{"compound": "amorphous InGaZnO4 (cooled at 270 K/ps)", "system": "In atom (bonded to 5 O; to 6 O without the defect; 2.54 Å from the defect) at an O vacancy (charge 0; the missing O was bonded to 2 In and 1 Ga; nearest metals Ga at 1.7 Å, In at 2.0 Å, In at 2.5 Å, Zn at 2.9 Å and In at 3.0 Å)", "method": "r2SCAN", "remark": "not checked against measurements; a learned potential made the glass; with the core hole its sign may differ", "initial-state In 1s binding-energy shift (relative to its element's mean in the defect-free film) [eV]": 0.47, "initial-state In 1s binding-energy shift (relative to the same atom without the defect) [eV]": 0.31}